DFT results

r²SCAN gives hexagonal titanium beryllium silicide (TiBeSi) [P-6m2] a mean atomic volume of 13 Å³ per atom.
GGA-PBEsol gives TiTaN2 [P63/mmc] a mean atomic volume of 10 Å³ per atom.